Simulation summary

| compound | space group | theory | result |
|---|---|---|---|
| ordered OsTe0.75Se1.25 | P1 | r²SCAN+rVV10 | density 11.03 g/cm³; decomposition energy (negative if stable) 37 meV per atom; cohesive energy 4.82 eV per atom |
| GaVO4 | C2/m | r²SCAN+U | density 4.36 g/cm³; decomposition energy (negative if stable) 21 meV per atom |